Calculated properties

Q: What does r²SCAN on HSE06 geometries give for Fe replacing Ga in β-Ga2O3 [C2/m, monoclinic] (charge -1, spin 2, on the Ga site with 6 O at a mean 2.00 Å, about Cs symmetry, nucleus: O with 2 Ga at 1.80 to 1.89 Å and 1 Fe at 2.08 Å, 2.08 Å from the atom with the most spin, mean of 2 alike) (remark: in a test radical the isotropic part was over 25% off the all-electron value)?
A: The Fermi contact hyperfine coupling a_iso of ¹⁷O is -12.8 MHz and the electron–nuclear dipolar coupling constant T for ¹⁷O (A∥ = A_iso + 2T) is -1.91 MHz.

Q: What does binary-encounter-Bethe (BEB) theory on G0W0 levels//ωB97X-D3(BJ) give for gaseous Si(NH2)3 (name: triamidosilicon) (remark: this method missed its lab check)?
A: The maximum of the total ionization cross section σ_ion(E) for electron collisions is 12.2 Å².

Q: What does PBEsol give for Be migration by the interstitial mechanism in rhombohedral LaAlO3 [R-3c] (path: the lowest for long-range travel, charge +2) (remark: rough, as the host's stress is far from linear; a rival form or path lies close; not checked against measurements)?
A: The migration volume ΔV_m = ∂E_m/∂P is 1.2 Å³, the strain derivative of the migration barrier for biaxial strain in the (001) plane (tensile positive) is -83 meV/%, the (∂E_m/∂ε)_min over orientations, uniaxial stress along [100], tension positive is -249 meV/% and the (∂E_m/∂ε)_max over orientations, uniaxial stress along [100], tension positive is 180 meV/%.

Task: estimate the r²SCAN+rVV10//rev-vdW-DF2 result for the elementary step HCHO* ⟶ HCO* + H* on a Ru(0001) surface precovered with 2,4-dimethylpentadienyl (C7H11) at 1.3 nm⁻² (1.59 nm² cell, dmpd: 2,4-dimethylpentadienyl) (remark: the same calculation in rev-vdW-DF2 missed its lab check on clean surfaces' barriers; the clean surface's cell may differ in width).
Answer: transition-state destabilization relative to the clean surface, both energies referenced to the gas (positive = less stable) 0.09 eV

Q: What does r²SCAN on r²SCAN+rVV10 geometries give for a free-standing (0001) film of 6 cation layers cut from wurtzite (P63mc) ZnO (2×2 cell, with 4 × (Cl⁻ added on the positive face and H⁺ added on the negative face) per 36 Å² cell) (remark: not checked against measurements; includes the effect of the field from its faces' net charge)?
A: The surface excess energy per unit area relative to the parent crystal and gaseous HCl at 0 K, averaged over both sides is 0.519 J m-2 and the E_rel (refs. bulk P63mc WZ and free HCl, 0 K) is 97.6 meV per cation.

Task: estimate the BEEF-vdW on rescaled rev-vdW-DF2 geometries result for outward hopping of O atoms at the stepped (211) facet of Ir (O coverage 5.5 atoms/nm² (4 per cell), most weakly bound atom moving from its most stable subsurface site (depth ≤ 2.15 Å) to its most stable surface site, the rest staying adsorbed) (remark: not checked against measurements; the highest saddle may be that of a move along the surface; the saddle leads to a state with a displaced host atom).
Answer: overall activation energy (no ZPE) 0.00 eV

Task: estimate the RPBE//r²SCAN+rVV10 result for the reaction C2H5* + H* → C2H6(g) (recombinative desorption) at two bonded surface atoms (In-C2H5 and As-H) on otherwise adsorbate-free InAs(110) surface (slab model with a 1.57 nm² lateral cell) (remark: r2SCAN+rVV10 missed its lab check on barriers).
Answer: activation energy 1.42 eV and barrier for the back reaction of the adsorbed products 2.23 eV

Q: What does collision-limit rate theory on CCSD(T)//ωB97X-D3(BJ) give for the exchange reaction NbHCl4(g) + BH3(g) → NbH2Cl3(g) + BH2Cl(g) (remark: not checked against measurements; no saddle was found, and the real rate may be far lower)?
A: The upper-bound log₁₀[k_∞(100 °C)/(cm³ molec⁻¹ s⁻¹)] is -12.3, the upper-bound log₁₀[k_∞(200 °C)/(cm³ molec⁻¹ s⁻¹)] is -11.3, the upper-bound log₁₀[k_∞(300 °C)/(cm³ molec⁻¹ s⁻¹)] is -10.7 and the upper-bound log₁₀[k_∞(400 °C)/(cm³ molec⁻¹ s⁻¹)] is -10.3.

Task: estimate the rev-vdW-DF2 result for the reaction SiH2I2* → SiHI2* + H* on Si-terminated PtSi(011) (axes b < a < c) precovered with 3.8 CH2CHCH2 per nm² (slab area 1.58 × 10⁻¹⁴ cm² per cell) (remark: this method missed its lab check on clean surfaces' barriers; the barrier may be too high, as the path starts above the reactants' lowest state; the layer rearranges into a higher form than its reference, and a lower one may exist; it binds differently on the clean surface).
Answer: transition-state destabilization relative to the clean surface, both energies referenced to the gas (positive = less stable) 0.75 eV

Q: What does HSE06 on r²SCAN geometries give for an O atom (neighbours Ga at 1.79 Å (which has 4 O), Zn at 1.96 Å (4 O), Zn at 1.98 Å (3 O); 2.68 Å from the defect) at an O vacancy holding one H (charge 0; as H on metal; the missing O was bonded to 1 Ga and 3 Zn; nearest metals Zn at 1.9 Å, Zn at 2.1 Å, Ga at 2.1 Å, Zn at 3.0 Å and Ga at 3.3 Å) in amorphous Ga-Zn mixed oxide with a molar Ga-to-Zn ratio of 1:1 (remark: a learned potential made the glass; the structure isn't a minimum in HSE06; it may ionize in a larger cell; this form is never the stable one in HSE06)?
A: The spin-up minus spin-down s-electron count in the atomic PAW sphere is 0.005 electrons and the l = 1 projected spin population in the atom's PAW augmentation sphere is 0.019 electrons.

Task: estimate the r²SCAN on HSE06 geometries result for Pt replacing Zr in monoclinic O2Zr (charge -3, spin 1/2, about C1 symmetry, nucleus: Pt with 4 O at 2.02 to 2.33 Å and 1 Zr at 2.79 Å, part of the defect and with the most spin) (remark: transition-metal guests' couplings missed their lab check; this charge is never the stable one; much of the isotropic part may be the PAW potential's error; the orbital term is left out, and may be large; in a test radical the isotropic part was over 25% off the all-electron value).
Answer: isotropic hyperfine interaction a_iso with platinum-195 1079 MHz

Task: estimate the HISS + transition-state theory with r²SCAN prefactors result for one H substituting for O in amorphous In-Sn-Zn oxide (In:Sn:Zn = 1:1:1) (averaged over sites) (remark: a learned potential made the glass; not checked against measurements; in r2SCAN it would probably ionise first at some sites).
Answer: lg(k/s⁻¹) at 100 °C of the lowest-barrier reaction turning metal-bound H into hydroxyl, q = +1 -4.8, lg(k/s⁻¹) at 250 °C of the lowest-barrier reaction turning metal-bound H into hydroxyl, q = +1 0.3 and lg(k/s⁻¹) at 400 °C of the lowest-barrier reaction turning metal-bound H into hydroxyl, q = +1 3.3

Task: estimate the HSE06 result for an O vacancy near the interface of nitrided SiO2 on 4H-SiC(11-20) (layer: amorphous SiO2, distance from interface 1: 2.6 Å, bonded atoms: 2 Si) (remark: one site in one model; one charge is only metastable; a charge may be bound only by the small cell; this method missed its lab check).
Answer: trap energy E_T − E_V for the +1/0 transition, with E_V of 4H-SiC -1.36 eV, E_CBM − ε(+1/0) in 4H-SiC 4.49 eV, (+1/0) charge transition level above the a-SiO2 VBM 1.19 eV and (+1/0) charge transition level below the CBM of amorphous SiO2 6.28 eV

Task: estimate the r²SCAN-D4//ωB97X-D3(BJ) result for the gas-phase dissociative electron attachment e⁻ + P(SMe)3 → P(SMe)2 + SMe⁻ (remark: not checked against measurements).
Answer: thermochemical threshold at 0 K 0.76 eV

Q: What does PBE0-D4//rev-vdW-DF2 give for solid Fe(C5H4I)(C5H5) (C5H4I has SMILES Ic1cc[cH-]c1) (molecular crystal, space group Pc, 4 formula units per primitive cell) (remark: the same calculation in rev-vdW-DF2 missed its lab check on differences between like compounds)?
A: The static-lattice sublimation energy is 87.2 kJ mol⁻¹, the latent heat of sublimation at 298 K is 82.5 kJ mol⁻¹ and the D4 dispersion contribution to the static sublimation energy is 93.5 kJ mol⁻¹.

Q: What does PBEsol give for the band of the symmetric P-H stretch of PH2 bonded to P (one mode per cell) at the reacting site after the step PH3(g) + H* → PH2* + H2(g) (at a surface P atom; with one H on each dimer) on H-covered In0.5Ga0.5P(001) (2×2) (computational cell 1.3 nm² in area) (remark: not checked against measurements; the product may have lower forms)?
A: The surface-normal component of the infrared intensity per cell is 5.9 km/mol.